Simulation summary

| crystal | symmetry | case | functional | remark | electrical resistivity in the T → 0 limit [μΩ-cm] | residual resistivity per unit defect concentration [μΩ cm per % of sites] |
|---|---|---|---|---|---|---|
| NiAl | Pm-3m | randomly placed Nb atoms on Al sites, 6.1 per 100 lattice sites, or 12% of the Al sites, begun with parallel moments, atoms at rest, averaged over directions, two spin channels in parallel | PBEsol + Kubo-Greenwood | spin mixing could raise it | 74.4 | 12 |